First-principles data

Calculations on the band of the umbrella of CH3 bonded to O (one mode per cell) at the reacting site after the step O-H* + SiMe3(OMe) → O-SiMe2(OMe)* + CH4 on OH-terminated α-cristobalite SiO2(101) with 4.9 single Si-OH groups per nm² (cell area 1.6 nm²) with PBEsol (remark: not checked against measurements; the product may have lower forms; rough, from few k-points) yield an IR intensity per cell summed over both in-plane directions of 0.2 km/mol.
With rev-vdW-DF2, we obtain for the band of the torsion of CH3 bonded to C (mixed with the motion of the slab's own bonds; one mode per cell) at the reacting site after the step N-H* + Hf(NEtMe)4 → N-Hf(NEtMe)3* + HNEtMe on NH2/H-terminated Si(100)-(2×1) (one of each per dimer, all NH2 on the same side of the dimer row) (cell area 1.2 nm²) (remark: not checked against measurements; the product may have lower forms; less sure, as it couples to atoms that were held) a surface-normal component of the infrared intensity per cell of 0.3 km/mol.